First-principles data

The reaction O-H* + O-Ti(OH)3* → (O)2Ti(OH)2* + H2O (condensation; following O-H* + TiCl4 → O-TiCl3* + HCl and then O-TiCl3* + H2O → O-TiCl2(OH)* + HCl and then O-TiCl2(OH)* + H2O → O-TiCl(OH)2* + HCl and then O-TiCl(OH)2* + H2O → O-Ti(OH)3* + HCl; the grafted Ti is bonded to one O and two OH of the surface) on hydroxylated α-Al₂O₃(0001) with 15.3 bridging OH per nm² (1.37 nm² cell) was studied in RPBE//r2SCAN+rVV10 (remark: not checked against measurements), where its reaction energy to the separated products equals 0.37 eV, its reaction energy to the separated products, at the best site found equals 0.34 eV, its reaction energy to the adsorbed products, before desorption equals 0.17 eV and its energy cost of releasing the product molecule from the surface into the gas phase equals 0.20 eV.

the (0001) surface of AlN, three quarters of its topmost aluminum atoms capped by OH and the remainder by H₂O, following adsorption of 1.0 HCl per square nanometer (1.00 nm² cell) was studied in r2SCAN+rVV10 (remark: a rebuilt layer, which a real surface needn't reach; the polar slab has an unscreened field; the starting surface has a lower form), where its Q_Bader (mean) of added H bound to 1 N equals 0.32 e and its r(H-N), average bond length for added H atoms bonded to 1 N equals 1.015 Å.

a 2% biaxially compression-strained free-standing 2H-MoS₂ monolayer carrying a single F adatom was studied in r2SCAN+rVV10 (remark: not checked against measurements), where its E^f[D^0] with F₂(g) as the reservoir equals -0.51 eV.

Fe_Si at the Si core of the Lomer edge dislocation in cubic CSi (space group #216) (Burgers vector 1/2⟨110⟩, line along ⟨110⟩, glide plane (001), core structure: 5/7 ring, one defect per 12.3 Å of line) was studied in HSE06 on r2SCAN geometries (remark: the same calculation in r2SCAN missed its lab check in Si; the crystal between the cell's cores is strongly sheared), where its defect–dislocation binding energy for q = -1, positive for attraction equals 1.10 eV, its defect–dislocation binding energy for q = +1, positive for attraction equals 1.11 eV and its defect–dislocation binding energy for q = 0, positive for attraction equals 1.22 eV.